DFT results

Task: estimate the r²SCAN ΔSCF on r²SCAN+rVV10 geometries result for a surface W atom (bonded to 10 W, and to Ru of the adsorbate; level with the adsorbate-free surface's top heavy atom; one of 2 alike) beside intact adsorbed RuCp2 on bare W(110) (coverage 0.88 per nm²) (remark: its lab check passed, but had no case like this; partly dissociated, with a bond stretched by over 18%).
Answer: core-level W 4f7/2 binding energy (from the Fermi level, calibrated to one measured line) 31.25 eV, core-level W 4f7/2 binding-energy shift (relative to the substrate's own line) -0.14 eV, initial-state part of the W 4f7/2 shift (relative to the substrate's own line) -0.11 eV and final-state (screening) part of the W 4f7/2 shift (relative to the substrate's own line) -0.03 eV

Task: estimate the PBEsol ΔSCF on r²SCAN+rVV10 geometries result for a W atom (in F4W; bonded to 4 F, and to 3 Ge of the surface) of the adsorbed product of the step WF5* → WF4* + F* (earlier: WF6 dissociates at its bond to F) on unpassivated germanium (100) in the p(2×2) tilted-dimer structure (surface coverage 0.78 nm⁻²) (remark: its lab check passed, but had no case like this; its calibration, in a metal, may not carry over; the product may have lower forms; less sure, as electrons probably drifted into a level that the hole pulls down; less sure for a transition metal in a compound).
Answer: core-level W 4f7/2 binding energy (from the vacuum level of the adsorbate-free surface, calibrated to one measured line) 38.50 eV

Task: estimate the PBEsol ΔSCF on r²SCAN+rVV10 geometries result for a W atom (bonded to 5 Cl, and to 2 Si and 2 Ti of the surface) of intact adsorbed WCl5 on clean (001)-oriented C54 TiSi2 surface (surface coverage 0.64 nm⁻²) (remark: its lab check passed, but had no case like this; the thin slab distorts; the surface is metastable, as it has a lower form; its calibration, in a metal, may not carry over; at best metastable, as a reacted form is lower; about the mean of a spin-split line; less sure for a transition metal in a compound).
Answer: core-level W 4f7/2 binding energy (from the Fermi level, calibrated to one measured line) 31.70 eV

Task: estimate the PBEsol ΔSCF on r²SCAN+rVV10 geometries result for a W atom (in F5W; bonded to 5 F, and to 2 O of the surface) of the adsorbed product of the step WF6 → WF5* + F* on bare monoclinic-phase HfO2 (-111) substrate (surface coverage 0.76 nm⁻²) (remark: its lab check passed, but had no case like this; its calibration, in a metal, may not carry over; the product may have lower forms; less sure, as electrons probably drifted into a level that the hole pulls down; functionals disagree widely; less sure for a transition metal in a compound).
Answer: core-level W 4f7/2 binding energy (from the vacuum level of the adsorbate-free surface, calibrated to one measured line) 41.89 eV